DFT results

HfGeSi2O8 (P3m1), at 1.5 GPa / GGA-PBEsol / hole mass (harmonic mean over directions): 1.720 m_e
Sn<sub>3</sub>GeSi<sub>2</sub>N<sub>8</sub> (Pm) / GGA-PBE (remark: doubtful) / hole mass (harmonic mean over directions): 1.951 m_e
titanium orthosilicate (TiSiO<sub>4</sub>) (Cmmm), +1% biaxial strain in the (010) plane / DFT-LDA / hole mass (harmonic mean over directions): 1.883 m_e
2H-WSSe / GGA-PBE / hole mass (harmonic mean over directions): 0.710 m_e
GaAlO3 (R-3c) / GGA-PBE / hole mass (harmonic mean over directions): 0.772 m_e
zinc germanium diphosphide (ZnGeP<sub>2</sub>) (I-42d), on the lattice of CdGeP2 / GGA-PBE / hole mass (harmonic mean over directions): 0.122 m_e [expt.: unstrained ZnGeP2 (chalcopyrite, I-42d): hole mass = 0.5 m_e]
AlIn<sub>2</sub>P<sub>2</sub>As (Imm2) / GGA-PBEsol / hole mass (harmonic mean over directions): 0.173 m_e
NbLi<sub>3</sub>S<sub>4</sub> (P-43m), +0.75% biaxial strain in the (001) plane / optB88-vdW (remark: doubtful) / hole mass (harmonic mean over directions): 2.029 m_e
TaBiPb<sub>2</sub>O<sub>6</sub> (R-3) / LAK (remark: doubtful) / hole mass (harmonic mean over directions): 0.529 m_e
Na<sub>2</sub>GeS<sub>3</sub> (Cmc2<sub>1</sub>) / r²SCAN / hole mass (harmonic mean over directions): 1.362 m_e
ordered MoS<sub>1.5</sub>Se<sub>0.5</sub> (Pmm2) / r2SCAN+rVV10 / hole mass (harmonic mean over directions): 0.731 m_e
Zn<sub>2</sub>CdMgO<sub>4</sub> (Amm2), -2.4% biaxial strain in the (001) plane / PBEsol+D3(BJ) / hole mass (harmonic mean over directions): 0.460 m_e
tetragonal cuprous mercuric iodide, +2.4% biaxial strain in the (100) plane, other dimensions held / DFT-LDA / hole mass (harmonic mean over directions): 0.392 m_e / energy relative to the unstrained cell: 6.873 meV/atom / mean in-plane stress, positive in tension: 1.450 GPa
ordered CdS<sub>0.5</sub>Se<sub>0.5</sub> (P3m1), +1% biaxial strain in the (0001) plane / optB88-vdW (remark: doubtful: the differences between the cells may be largely numerical noise or rounding) / hole mass (harmonic mean over directions): 0.224 m_e
ordered Zn<sub>0.25</sub>Cd<sub>0.75</sub>S (P-43m) / PBE+D3 / hole mass (harmonic mean over directions): 0.328 m_e
MgZnO2 (Cm), +2% biaxial strain in the (100) plane / r²SCAN / hole mass (harmonic mean over directions): 1.179 m_e / energy relative to the unstrained cell: 5.655 meV/atom / mean in-plane stress, positive in tension: 3.654 GPa
arsenic(III) selenide (As<sub>2</sub>Se<sub>3</sub>) (C2/m), -2% uniaxial strain along [001] / PBE+D3(BJ) (remark: doubtful: the k-points may have missed a band edge, or a crossing of bands) / hole mass (harmonic mean over directions): 0.225 m_e
ZrGeSi<sub>2</sub>O<sub>8</sub> (Cmm2) / GGA-PBEsol / hole mass (harmonic mean over directions): 1.683 m_e
tantalum(V) oxide (Ta<sub>2</sub>O<sub>5</sub>) (Pbam), +2.4% biaxial strain in the (010) plane, other dimensions held / GGA-PBE (remark: doubtful) / hole mass (harmonic mean over directions): 4.920 m_e
TaVO5 (P2/m) / BLYP (remark: doubtful) / hole mass (harmonic mean over directions): 2.207 m_e
Ge4SSe2Te (Pm) / GLLB-SC / hole mass (harmonic mean over directions): 0.622 m_e
ordered Ga<sub>0.2</sub>Al<sub>0.8</sub>P (Cm) / r²SCAN / hole mass (harmonic mean over directions): 0.339 m_e
ordered Ge<sub>1.5</sub>Si<sub>1.5</sub>N<sub>4</sub> (C2), +1.2% biaxial strain in the (010) plane / GGA-PBE (remark: doubtful) / hole mass (harmonic mean over directions): 1.450 m_e
SnMg<sub>2</sub>SiO<sub>6</sub> (R3) / GGA-PBEsol / hole mass (harmonic mean over directions): 2.117 m_e